{"formula": "vacancy-compensated P42/nmc ZrO2 with 12.5 cation% La and 3.12% of the O sites empty (dopants filling adjacent cation layers in sequence, layer normal along c of the polar phase)", "case": "stress-free, Zr28La4O62 cell", "xc": "r2SCAN+rVV10", "remark": "the tetragonal cell is distorted, and is tetragonal only on average", "average effective coordination number of La": 7.3, "d_mean(La), bond length [Å]": 2.437, "average effective coordination number of Zr": 6.6, "d_mean(Zr), bond length [Å]": 2.150, "average effective coordination number of O": 3.3, "d_mean(O), bond length [Å]": 2.165}
{"formula": "tetragonal (P42/nmc) Hf0.5Zr0.5O2 with La on 6.25% of the cation sites and compensating vacancies on 1.56% of the O sites", "case": "clamped to the polar phase's (001) plane at -2% biaxial strain, in its own lowest orientation, one quasi-random Hf15Zr15La2O63 cell", "xc": "r2SCAN+rVV10", "average effective coordination number of La": 7.2, "d_mean(La), bond length [Å]": 2.404, "average effective coordination number of Hf": 6.5, "d_mean(Hf), bond length [Å]": 2.119, "average effective coordination number of Zr": 6.9, "d_mean(Zr), bond length [Å]": 2.151}